{"formula": "P_Sc at the Σ5 (310)[001] STGB in L1₂ Al3Sc", "case": "Sc-site substitution, d = 1.6 Å from the GB plane, GB area per solute 1.06 nm²", "xc": "r²SCAN", "remark": "not checked against measurements; the solute relaxes over 1 Å off that site", "segregation energy from a substitutional site in bulk Al3Sc (negative if bound) [eV]": -1.07}